PET-MAD (a learned potential) gives oxygen on a monolayer of Ir on Cu(111) at +6% strain a O adsorption energy at 1/4 ML of -3.48 eV, a O adsorption energy from 1/4 to 1/2 ML of -2.66 eV, a O adsorption energy from 1/2 to 1 ML of -0.85 eV and a upright O vibration at 1/4 ML of 563 cm⁻¹. r2SCAN (VASP, four layers) gives O/Ni/Co/Ni(111) at +1.5% strain a O adsorption energy at 1/4 ML of -2.40 eV and a change in work function at 1/4 ML of 0.93 eV. the mean of r2SCAN and BEEF-vdW predicts that oxygen on -3%-strained Al_ML/Ta(110) has a O adsorption energy at 1/4 ML of -4.23 eV, a upright O vibration at 1/4 ML of 367 cm⁻¹ and an energy of swapping the top two layers under oxygen of 0.42 eV/atom. HSE06 (our DFT code, free layers: 3, k points: 12, layers: 6) predicts that O* on strained Tc(0001) (ε = -2%) has a O adsorption energy at 1/4 ML of -3.64 eV, a O adsorption energy from 1/4 to 1/2 ML of -3.29 eV and a change in work function at 1/4 ML of 0.42 eV. BEEF-vdW (VASP, free layers: 2, k points: 12, layers: 4, spin orbit: False) gives O* on the Zn monolayer of Zn/Os/Re(0001) with +3% applied strain a O adsorption energy at 1/4 ML of -2.11 eV and a upright O vibration at 1/4 ML of 348 cm⁻¹. the mean of r2SCAN and BEEF-vdW gives oxygen on +5%-strained Ag_ML/Au(111) a O adsorption energy at 1/4 ML of -0.70 eV, a O adsorption energy from 1/4 to 1/2 ML of 0.33 eV and an energy of swapping the top two layers under oxygen of -0.026 eV/atom. the mean of r2SCAN and BEEF-vdW gives oxygen on Ru_ML/Rh(111) a O adsorption energy at 1/4 ML of -2.85 eV, a O adsorption energy from 1/4 to 1/2 ML of -2.35 eV, a O adsorption energy from 1/2 to 1 ML of -1.73 eV, a change in work function at 1/4 ML of 0.20 eV, a upright O vibration at 1/4 ML of 487 cm⁻¹ and an energy of swapping the top two layers under oxygen of 0.11 eV/atom. the mean of r2SCAN and BEEF-vdW gives O/Pd/Pt/Pd(111) at +1% strain a O adsorption energy at 1/4 ML of -1.38 eV, a upright O vibration at 1/4 ML of 453 cm⁻¹ and an energy of swapping the top two layers under oxygen of 0.10 eV/atom.